Computed values

When LaNiN₃ (Cmmm) is calculated with r2SCAN meta-GGA, the nearest neighbours (N–N) is 1.21 Å, the nearest neighbours (Ni–N) is 1.85 Å and the nearest neighbours (La–N) is 2.52 Å.
When thallium tungstate (P3̄m1) is calculated with r2SCAN meta-GGA, the nearest neighbours (W–O) is 1.78 Å and the nearest neighbours (Tl–O) is 2.40 Å.
We ran r2SCAN meta-GGA on Sr₅Ru₂N₇ (P1̄) and found that its nearest neighbours (Ru–N) is 1.82 Å and its nearest neighbours (Sr–N) is 2.53 Å.
When Mg₄PtAg₃ (P4/mmm) is calculated with r2SCAN meta-GGA, the nearest neighbours (Mg–Ag) is 2.78 Å and the nearest neighbours (Mg–Pt) is 2.78 Å.
We ran r2SCAN meta-GGA on YSc₅Zn₄ (P4/mmm) and found that its nearest neighbours (Sc–Zn) is 2.87 Å and its nearest neighbours (Y–Y) is 3.33 Å.
When Ti₅As₂S (Pbam) is calculated with r2SCAN meta-GGA, the nearest neighbours (Ti–S) is 2.31 Å and the nearest neighbours (Ti–As) is 2.58 Å.
When MgHf₂Ni₂ (P4/mbm) is calculated with r2SCAN meta-GGA, the nearest neighbours (Ni–Ni) is 2.60 Å, the nearest neighbours (Hf–Ni) is 2.65 Å and the nearest neighbours (Mg–Ni) is 2.86 Å.
When BaMg₂In₂ (P4/mmm) is calculated with r2SCAN meta-GGA, the nearest neighbours (Mg–In) is 2.98 Å and the nearest neighbours (Ba–In) is 3.73 Å.
When BaMnBr4 (I41/amd) is calculated with r2SCAN+U+rVV10, the nearest neighbours (Mn–Br) is 2.50 Å and the nearest neighbours (Ba–Br) is 3.25 Å.
We ran r2SCAN meta-GGA on LaFe₃Ga₂ (P6/mmm) and found that its nearest neighbours (Fe–Fe) is 2.53 Å, its nearest neighbours (Fe–Ga) is 2.54 Å, its nearest neighbours (La–Fe) is 2.79 Å and its nearest neighbours (La–Ga) is 3.13 Å.
We ran r2SCAN+U on Ra3Fe2O8 (R-3m) and found that its nearest neighbours (Fe–O) is 1.71 Å and its nearest neighbours (Ra–O) is 2.69 Å.
We ran r2SCAN+rVV10 on BaInBi (Pnma) and found that its nearest neighbours (In–Bi) is 3.09 Å and its nearest neighbours (Ba–In) is 3.37 Å.
We ran r2SCAN+rVV10 on Na₂SrGeI₆ (R3) and found that its nearest neighbours (Ge–I) is 3.02 Å, its nearest neighbours (Na–I) is 3.10 Å and its nearest neighbours (Sr–I) is 3.24 Å.
When KAlBr4 (Pnna) is calculated with r2SCAN+rVV10, the nearest neighbours (Al–Br) is 2.31 Å and the nearest neighbours (K–Br) is 3.36 Å.
We ran r2SCAN meta-GGA on MgMnNi₂ (P4/mmm) and found that its nearest neighbours (Mn–Ni) is 2.50 Å and its nearest neighbours (Mg–Ni) is 2.64 Å.
When La₃BiO₄Cl₄ (Amm2) is calculated with r2SCAN meta-GGA, the nearest neighbours (Bi–O) is 2.24 Å, the nearest neighbours (La–O) is 2.38 Å and the nearest neighbours (La–Cl) is 3.11 Å.
When Ba2MgAg3Bi4 (P-4m2) is calculated with r2SCAN+rVV10, the nearest neighbours (Ag–Bi) is 2.80 Å, the nearest neighbours (Mg–Bi) is 2.96 Å and the nearest neighbours (Ba–Ag) is 3.73 Å.
We ran r2SCAN meta-GGA on Ba₅Sr₂Ag (Pbam) and found that its nearest neighbours (Ba–Ag) is 3.53 Å, its nearest neighbours (Sr–Ag) is 3.53 Å and its nearest neighbours (Ba–Ba) is 4.28 Å.
When ScPt₄ZnGa₂ (P4/mmm) is calculated with r2SCAN meta-GGA, the nearest neighbours (Pt–Ga) is 2.70 Å, the nearest neighbours (Pt–Zn) is 2.70 Å and the nearest neighbours (Sc–Pt) is 2.74 Å.
We ran r2SCAN meta-GGA on ScCuSi (Pnma) and found that its nearest neighbours (Cu–Si) is 2.39 Å and its nearest neighbours (Sc–Si) is 2.78 Å.
We ran r2SCAN meta-GGA on Ca2PaPuO8 (Cmmm) and found that its nearest neighbours (Pu–O) is 1.89 Å, its nearest neighbours (Pa–O) is 2.00 Å and its nearest neighbours (Ca–O) is 2.30 Å.
When Cu₂FeSbO₆ (Ibca) is calculated with r2SCAN+U, the nearest neighbours (Cu–O) is 1.91 Å, the nearest neighbours (Sb–O) is 1.96 Å and the nearest neighbours (Fe–O) is 1.97 Å.
When BaCaCuS₃ (C2/m) is calculated with r2SCAN meta-GGA, the nearest neighbours (Cu–S) is 2.28 Å, the nearest neighbours (Ca–S) is 2.76 Å and the nearest neighbours (Ba–S) is 3.18 Å.
We ran r2SCAN meta-GGA on Ba2Pd5Ge3 (Ibam) and found that its nearest neighbours (Pd–Ge) is 2.49 Å and its nearest neighbours (Ba–Pd) is 3.30 Å.
When Ni₃AgN (Pm3̄m) is calculated with r2SCAN meta-GGA, the nearest neighbours (Ni–N) is 1.90 Å and the nearest neighbours (Ni–Ag) is 2.68 Å.
When Fr₂NaInCl₆ (Fm3̄m) is calculated with r2SCAN+rVV10, the nearest neighbours (In–Cl) is 2.52 Å, the nearest neighbours (Na–Cl) is 2.74 Å and the nearest neighbours (Fr–Cl) is 3.73 Å.
We ran r2SCAN meta-GGA on K3LaSi2O7 (P63/mmc) and found that its nearest neighbours (Si–O) is 1.62 Å, its nearest neighbours (La–O) is 2.39 Å and its nearest neighbours (K–O) is 2.87 Å.
We ran r2SCAN+rVV10 on Cs₂Er₂PaS₆ (C2/m) and found that its nearest neighbours (Er–S) is 2.72 Å, its nearest neighbours (Pa–S) is 2.74 Å and its nearest neighbours (Cs–S) is 3.48 Å.
When Bi₆TeO₁₂ (R3̄) is calculated with r2SCAN meta-GGA, the nearest neighbours (Te–O) is 1.94 Å and the nearest neighbours (Bi–O) is 2.17 Å.
When CaMo₃O(PO₄)₃ (P2₁/m) is calculated with r2SCAN+U, the nearest neighbours (P–O) is 1.51 Å, the nearest neighbours (Mo–O) is 1.99 Å and the nearest neighbours (Ca–O) is 2.47 Å.
When CaAu₈Zn₄ (I4/mmm) is calculated with r2SCAN meta-GGA, the nearest neighbours (Au–Zn) is 2.67 Å and the nearest neighbours (Ca–Au) is 3.05 Å.
When TiNb3 (Fm-3m) is calculated with r2SCAN meta-GGA, the nearest neighbours (Nb–Nb) is 2.85 Å and the nearest neighbours (Ti–Nb) is 2.85 Å.